Simulation summary

Q: What does r2SCAN+rVV10 give for Rb<sub>4</sub>CdPu<sub>3</sub>S<sub>8</sub> in R-3m?
A: The enthalpy of formation is -1.7 eV/atom.

Q: What does DFT-r2SCAN give for Rh<sub>4</sub>Sb in I4/m?
A: The enthalpy of formation is -0.2 eV/atom.

Task: estimate the r2SCAN+rVV10 result for C16H17IN2O3 in P-1.
Answer: enthalpy of formation -0.2 eV/atom

Q: What does DFT-r2SCAN give for Ba<sub>3</sub>Y<sub>2</sub>WO<sub>9</sub> in Immm?
A: The enthalpy of formation is -3.3 eV/atom.

Q: What does DFT-r2SCAN give for ZnS in P3m1?
A: The enthalpy of formation is -1.0 eV/atom.
In the lab, ZnS (phase not stated) shows a formation enthalpy of -203.48 kJ/mol (298 K).

Task: estimate the r2SCAN+U result for Sr₂YMn₃O₈ in P4/mmm, #123.
Answer: enthalpy of formation -2.8 eV/atom

Task: estimate the r2SCAN+rVV10 result for GaSiAsSe in P3m1.
Answer: enthalpy of formation -0.4 eV/atom

Task: estimate the r2SCAN+rVV10 result for NiMnFeSe<sub>3</sub> in P2<sub>1</sub>/m.
Answer: enthalpy of formation -0.5 eV/atom

Task: estimate the DFT-r2SCAN result for Ba<sub>3</sub>Mg<sub>7</sub>Zn<sub>2</sub> in R-3m.
Answer: enthalpy of formation -0.1 eV/atom

Task: estimate the DFT-r2SCAN result for Rh5Ir6Zn in Immm.
Answer: enthalpy of formation 0.0 eV/atom

Task: estimate the DFT-r2SCAN result for La5Si2Te in I4/mcm.
Answer: enthalpy of formation -0.9 eV/atom

Task: estimate the r2SCAN+rVV10 result for Cs4CaBr6 in R-3c.
Answer: enthalpy of formation -2.1 eV/atom

Task: estimate the DFT-r2SCAN result for ScTiPdPt in F-43m.
Answer: enthalpy of formation -0.9 eV/atom

Q: What does DFT-r2SCAN give for CuZnAl in Imm2?
A: The enthalpy of formation is -0.1 eV/atom.

Q: What does DFT-r2SCAN give for BaCeAcN<sub>3</sub> in P2<sub>1</sub>/m?
A: The enthalpy of formation is -1.3 eV/atom.

Task: estimate the DFT-r2SCAN result for V<sub>3</sub>Mn<sub>2</sub>Ga<sub>2</sub> in R-3m.
Answer: enthalpy of formation -0.3 eV/atom